When the reaction O-H* + Hf(NMe2)4 → O-Hf(NMe2)3* + HNMe2 (Hf(NMe2)4 = tetrakis(dimethylamido)hafnium) at a full inhibitor layer of octylphosphonic acid (bound by OctPO3H2 + OH* → PC8H18O3* + H2O; 4.1 per nm²), less one molecule per cell, on amorphous SiO2 with 4.1 OH per nm² (1.45 nm² cell, gas at 10 Pa) is calculated with transition-state theory on r2SCAN+rVV10 (remark: not checked against measurements; an unconfirmed saddle; one patch of a glass that a learned potential made; the reference layer relaxed to a lower form; the slab has a lower form; with estimated vibrations), the log10 of the prefactor of the reaction from the adsorbed state in s⁻¹ (250 °C) is 12.3 and the log10 of the rate constant of the reaction from the adsorbed state in s⁻¹ (250 °C) is 1.5. We ran transition-state theory on r2SCAN+rVV10 on the reaction TiI4 → TiI3* + I* at a full inhibitor layer of butanethiol (bound by BuSH → C4H9S* + ½ H2; 6.1 per nm²) on bare Cu(111) (1.48 nm² cell, gas at 10 Pa) (remark: not checked against measurements; a surface atom is drawn up, over an unknown barrier; from a constrained structure, not a true saddle; its electronic state is in doubt; with estimated vibrations) and found that its log10 of the prefactor of the reaction from the adsorbed state in s⁻¹ (400 °C) is 13.1 and its log10 of the rate constant of the reaction from the adsorbed state in s⁻¹ (400 °C) is -7.2. When the reaction MoOCl4 → MoOCl4* (in which the surface's O-H bond parts) on amorphous HfO2 film surface with an areal OH density of 6.7/nm² (1.19 nm² cell, gas at 10 Pa) is calculated with transition-state theory on r2SCAN+rVV10 (remark: this method missed its lab check on sticking probabilities; a structure isn't fully relaxed; includes a rearrangement of the surface; its electronic state is in doubt; one patch of a glass that a learned potential made; other bonds change too; with estimated vibrations), the log10 of the prefactor of the reaction from the adsorbed state in s⁻¹ (250 °C) is 12.1 and the log10 of the rate constant of the reaction from the adsorbed state in s⁻¹ (250 °C) is -6.1. We ran transition-state theory on r2SCAN+rVV10 on the reaction [C2HN3]H* + RuO4 → [C2HN3]ORuO2(OH)* at a full inhibitor layer of 1,2,4-triazole (bound by triazole → C2H2N3* + ½ H2; 5.6 per nm²) on TiN (100), bare (1.78 nm² cell, gas at 10 Pa) (remark: not checked against measurements; with estimated vibrations) and found that its log10 of the prefactor of the reaction from the adsorbed state in s⁻¹ (250 °C) is 10.8 and its log10 of the rate constant of the reaction from the adsorbed state in s⁻¹ (250 °C) is -3.0. We ran transition-state theory on r2SCAN+rVV10 on the reaction MoO2Cl2 → MoO2Cl* + Cl* at a full inhibitor layer of aniline (bound by aniline → C6H6N* + ½ H2; 3.5 per nm²) on 0.50 ML O/W(110) in the (2×1) phase (3-fold hollow sites) (1.70 nm² cell, gas at 10 Pa) (remark: not checked against measurements; from a constrained structure, not a true saddle; the top may be a constrained point on the way into the layer; with estimated vibrations) and found that its log10 of the prefactor of the reaction from the adsorbed state in s⁻¹ (400 °C) is 12.2 and its log10 of the rate constant of the reaction from the adsorbed state in s⁻¹ (400 °C) is 7.8. We ran transition-state theory on r2SCAN+rVV10 on the reaction imidazole → N2C3H3* + H* (by N-H scission) on bare Ru(0001) surface (1.01 nm² cell, gas at 10 Pa) (remark: this method missed its lab check on sticking probabilities; with estimated vibrations) and found that its log10 of the prefactor of the reaction from the adsorbed state in s⁻¹ (250 °C) is 13.9 and its log10 of the rate constant of the reaction from the adsorbed state in s⁻¹ (250 °C) is 7.3. We ran transition-state theory on r2SCAN+rVV10 on the reaction [C6H6N]* + Ru(tmm)(CO)3 → [C6H6N]Ru(tmm)(CO)2* + CO (Ru(tmm)(CO)3 = tricarbonyl(trimethylenemethane)ruthenium) at a full inhibitor layer of aniline (bound by aniline → C6H6N* + ½ H2; 3.0 per nm²) on bare Rh(111) surface (0.99 nm² cell, gas at 10 Pa) (remark: not checked against measurements; an unconfirmed saddle; r2SCAN+rVV10's magnetism here may be an artefact; with estimated vibrations) and found that its log10 of the prefactor of the reaction from the adsorbed state in s⁻¹ (250 °C) is 11.3 and its log10 of the rate constant of the reaction from the adsorbed state in s⁻¹ (250 °C) is -7.6. We ran transition-state theory on r2SCAN+rVV10 on the reaction Mo(CO)6 → Mo(CO)5* + CO* at a full inhibitor layer of diethyl sulfide (bound by Et2S → C2H5S* + C2H5*; 2.6 per nm²) on bare Mo(110) surface (1.54 nm² cell, gas at 10 Pa) (remark: not checked against measurements; from a constrained structure, not a true saddle; other bonds change too; the inhibitors move aside, over an unknown barrier; the top may be a constrained point on the way into the layer; with estimated vibrations) and found that its log10 of the prefactor of the reaction from the adsorbed state in s⁻¹ (250 °C) is 9.4 and its log10 of the rate constant of the reaction from the adsorbed state in s⁻¹ (250 °C) is -2.1. When the reaction MoOCl3* + H2 → MoHCl3(OH)* on AlN(0001), with NH2 on three in four of the top Al atoms and NH3 on the rest, carrying the product of N-H* + MoOCl4 → N-MoOCl3* + HCl (1.00 nm² cell, gas at 10 Pa) is calculated with transition-state theory on r2SCAN+rVV10 (remark: not checked against measurements; the polar slab has an unscreened field; the precursor's own reaction is doubtful; with estimated vibrations), the log10 of the prefactor of the reaction from the adsorbed state in s⁻¹ (250 °C) is 10.7 and the log10 of the rate constant of the reaction from the adsorbed state in s⁻¹ (250 °C) is -7.6. When the reaction Hf(NMe2)4 → Hf(NMe2)3* + NMe2* (Hf(NMe2)4 = tetrakis(dimethylamido)hafnium) at a full inhibitor layer of ethanol (bound by EtOH → C2H5O* + H*; 5.1 per nm²) on bare C54-TiSi2(001) (1.57 nm² cell, gas at 10 Pa) is calculated with transition-state theory on r2SCAN+rVV10 (remark: not checked against measurements; from a constrained structure, not a true saddle; the inhibitors move aside, over an unknown barrier; the slab has a lower form; with estimated vibrations), the log10 of the prefactor of the reaction from the adsorbed state in s⁻¹ (250 °C) is 8.1 and the log10 of the rate constant of the reaction from the adsorbed state in s⁻¹ (250 °C) is -16.6. We ran transition-state theory on r2SCAN+rVV10 on the reaction MoO2Cl2 → MoO2Cl* + Cl* (opening one of the surface's Si-Ge bonds) on Si0.5Ge0.5(100)(2×1) at 1 ML H coverage (one H on each dimer atom) (1.22 nm² cell, gas at 10 Pa) (remark: this method missed its lab check on sticking probabilities; one random arrangement of the alloy; with estimated vibrations) and found that its log10 of the prefactor of the reaction from the adsorbed state in s⁻¹ (250 °C) is 12.2 and its log10 of the rate constant of the reaction from the adsorbed state in s⁻¹ (250 °C) is -2.9. When the reaction Ru(EtCp)2 → C14H17Ru* + H* (by C-H scission; Ru(EtCp)2 = bis(ethylcyclopentadienyl)ruthenium) at a full inhibitor layer of butylphosphonic acid (bound by BuPO3H2 → PC4H10O3* + ½ H2; 5.4 per nm²) on bare Co(0001) surface (1.47 nm² cell, gas at 10 Pa) is calculated with transition-state theory on r2SCAN+rVV10 (remark: not checked against measurements; a structure isn't fully relaxed; a surface atom is drawn up, over an unknown barrier; from a constrained structure, not a true saddle; the inhibitors move aside, over an unknown barrier; with estimated vibrations), the log10 of the prefactor of the reaction from the adsorbed state in s⁻¹ (250 °C) is 13.1 and the log10 of the rate constant of the reaction from the adsorbed state in s⁻¹ (250 °C) is -33.6. We ran transition-state theory on r2SCAN+rVV10 on the reaction O-[C3H9Si]* + Hf(NMe2)4 → O-Hf(NMe2)3* + [C3H9Si]NMe2 (Hf(NMe2)4 = tetrakis(dimethylamido)hafnium) at a full inhibitor layer of (dimethylamino)trimethylsilane (bound by SiMe3(NMe2) + H* → SiC3H9* + C2H7N; 2.8 per nm²) on hydroxylated wurtzite ZnO(0001), with 5.6 bridging OH per nm² (1.44 nm² cell, gas at 10 Pa) (remark: not checked against measurements; a higher saddle may lie on the way; from a constrained structure, not a true saddle; the polar slab has an unscreened field; with estimated vibrations) and found that its log10 of the prefactor of the reaction from the adsorbed state in s⁻¹ (250 °C) is 7.7 and its log10 of the rate constant of the reaction from the adsorbed state in s⁻¹ (250 °C) is -20.1. When the reaction N-H* + HfCp(NMe2)3 → N-Hf(C5H5)(NMe2)2* + HNMe2 (HfCp(NMe2)3 = (cyclopentadienyl)tris(dimethylamido)hafnium) at a full inhibitor layer of octylphosphonic acid (bound by OctPO3H2 + NH2* → PC8H18O3* + NH3; 4.3 per nm²), less one molecule per cell, on amorphous Si3N4 with 4.3 NH2 and 4.3 NH per nm² (1.16 nm² cell, gas at 10 Pa) is calculated with transition-state theory on r2SCAN+rVV10 (remark: not checked against measurements; from a constrained structure, not a true saddle; its edge-sharing tetrahedra may be unusually reactive; one patch of a glass that a learned potential made; the reference layer relaxed to a lower form; the slab has a lower form; with estimated vibrations), the log10 of the prefactor of the reaction from the adsorbed state in s⁻¹ (250 °C) is 11.0 and the log10 of the rate constant of the reaction from the adsorbed state in s⁻¹ (250 °C) is -49.9. We ran transition-state theory on r2SCAN+rVV10 on the reaction GaCl3 → GaCl2* + Cl* at a full inhibitor layer of aniline (bound by aniline + OH* → C6H6N* + H2O; 4.5 per nm²) on amorphous Al2O3 with 7.2 OH per nm² (1.11 nm² cell, gas at 10 Pa) (remark: not checked against measurements; one patch of a glass that a learned potential made; the slab has a lower form; with estimated vibrations) and found that its log10 of the prefactor of the reaction from the adsorbed state in s⁻¹ (250 °C) is 13.9 and its log10 of the rate constant of the reaction from the adsorbed state in s⁻¹ (250 °C) is 2.6. We ran transition-state theory on r2SCAN+rVV10 on the reaction Ru(PhEt)* + H2 → RuH(PhEt·H)* on amorphous MoO3 with 4.1 OH per nm² (a model of molybdenum's native oxide), carrying the product of Ru(PhEt)(Et-chd) → Ru(PhEt)* + Et-chd (1.46 nm² cell, gas at 10 Pa) (remark: not checked against measurements; a lower path may exist; a structure isn't fully relaxed; an approximate top, which may be no true saddle; includes a rearrangement of the surface; its electronic state is in doubt; one patch of a glass that a learned potential made; the precursor's own reaction is doubtful; with estimated vibrations) and found that its log10 of the prefactor of the reaction from the adsorbed state in s⁻¹ (250 °C) is 15.0 and its log10 of the rate constant of the reaction from the adsorbed state in s⁻¹ (250 °C) is 3.1. We ran transition-state theory on r2SCAN+rVV10 on the reaction [C4H9S]* + Ru(EtCp)2 → EtCp* + [C4H9S]Ru(EtCp) (Ru(EtCp)2 = bis(ethylcyclopentadienyl)ruthenium) at a full inhibitor layer of butanethiol (bound by BuSH + NH2* → C4H9S* + NH3; 3.4 per nm²), less one molecule per cell, on Si(100)-(2×1) surface with one NH2 and one H per dimer and all NH2 groups aligned on one side of the row (1.18 nm² cell, gas at 10 Pa) (remark: not checked against measurements; a higher saddle may lie on the way; crowded by its periodic images; from a constrained structure, not a true saddle; with estimated vibrations) and found that its log10 of the prefactor of the reaction from the adsorbed state in s⁻¹ (250 °C) is 11.1 and its log10 of the rate constant of the reaction from the adsorbed state in s⁻¹ (250 °C) is -25.9. When the reaction O-H* + Ru(cymene)(chd) → O-Ru(chd)(cymene·H)* (Ru(cymene)(chd) = (1,3-cyclohexadiene)(p-cymene)ruthenium) on amorphous Ta2O5 film surface with an areal OH density of 4.7/nm² (1.27 nm² cell, gas at 10 Pa) is calculated with transition-state theory on r2SCAN+rVV10 (remark: this method missed its lab check on sticking probabilities; a lower path may exist; one patch of a glass that a learned potential made; the slab has a lower form; with estimated vibrations), the log10 of the prefactor of the reaction from the adsorbed state in s⁻¹ (250 °C) is 12.0 and the log10 of the rate constant of the reaction from the adsorbed state in s⁻¹ (250 °C) is -2.7. We ran transition-state theory on r2SCAN+rVV10 on the reaction Ru(dmbd)(CO)3 → Ru(dmbd)(CO)2* + CO* (Ru(dmbd)(CO)3 = tricarbonyl(2,3-dimethylbutadiene)ruthenium) on uncovered WC(0001) terminated by W (0.88 nm² cell, gas at 10 Pa) (remark: this method missed its lab check on sticking probabilities; a lower path may exist; other bonds change too) and found that its log10 of the prefactor of the reaction from the adsorbed state in s⁻¹ (250 °C) is 13.2 and its log10 of the rate constant of the reaction from the adsorbed state in s⁻¹ (250 °C) is 5.3. We ran transition-state theory on r2SCAN+rVV10 on the reaction [C6H5N]H* + Ru(EtCp)2 → [C6H5N]Ru(EtCp)* + EtCpH (Ru(EtCp)2 = bis(ethylcyclopentadienyl)ruthenium) at a full inhibitor layer of aniline (bound by aniline → C6H6N* + H*; 2.7 per nm²), less one molecule per cell, on clean (010) surface of orthorhombic NiSi (Pnma, b < a and b < c) (1.13 nm² cell, gas at 10 Pa) (remark: not checked against measurements; crowded by its periodic images; from a constrained structure, not a true saddle; the slab has a lower form; with estimated vibrations) and found that its log10 of the prefactor of the reaction from the adsorbed state in s⁻¹ (250 °C) is 13.0 and its log10 of the rate constant of the reaction from the adsorbed state in s⁻¹ (250 °C) is -25.4. When the reaction Zr(NMe2)4 → Zr(NMe2)3* + NMe2* (Zr(NMe2)4 = tetrakis(dimethylamido)zirconium) at a full inhibitor layer of butanethiol (bound by BuSH + OH* → C4H9S* + H2O; 3.0 per nm²), less one molecule per cell, on hydroxylated ZrO2(-111) in the monoclinic phase, with 4.5 bridging OH/nm² (1.33 nm² cell, gas at 10 Pa) is calculated with transition-state theory on r2SCAN+rVV10 (remark: not checked against measurements; a lower path may exist; from a constrained structure, not a true saddle; the rate leaves out the wait in a deeper state, so may be far too fast; the top may be a constrained point on the way into the layer; the top of the way in, as none of the reaction's own was located; with estimated vibrations), the log10 of the prefactor of the reaction from the adsorbed state in s⁻¹ (250 °C) is 13.5 and the log10 of the rate constant of the reaction from the adsorbed state in s⁻¹ (250 °C) is 5.9.